Simulation summary

| compound | space group | method | DOS at E_F [per eV per atom] |
|---|---|---|---|
| Ba₃Ag₂Au₄ | #12 | DFT (r2SCAN) | 0.31 |
| Mg3HfPt4 | Pmma | DFT (r2SCAN) | 0.25 |
| ScRhIn₂ | #139 | DFT (r2SCAN) | 0.45 |
| Sc2PtAuGa4 | Amm2 | DFT (r2SCAN) | 0.24 |